compound; symmetry; system; method; B_0 [GPa]
AgCuPt; F-43m; -; PBEsol; 147
CuSe2; Pnnm; -; PBEsol; 80
ordered Zn0.5Cd0.5Te; P-4m2; -; LDA; 50
MoRuSi (molybdenum ruthenium silicide); F-43m; -; LDA; 238
ZrTi2NbN4 (zirconium titanium niobium nitride); P4mm; -; PBEsol; 292
Mg3PbS4 (magnesium lead sulfide); Pm-3m; -; PBEsol; 70
SnAl2C2 (tin aluminum carbide); P-3m1; -; SevenNet-l3i5 (machine-learned potential); 98
ordered In0.5Al0.5P0.5As0.5; P3m1; -; PBEsol; 69
ordered Cd0.5Hg0.5Se0.5Te0.5; P3m1; -; Stillinger-Weber (force field); 47
CdPt intermetallic; P-6m2; -; PET-OMAD-S (machine-learned potential); 156
LiNi2Ge; Fm-3m; on the lattice of LiNi2Sn; PET-OMat-S (machine-learned potential); 54
MgCN2; R-3m; under biaxial strain of -1.2% in the (0001) plane; PBEsol; 111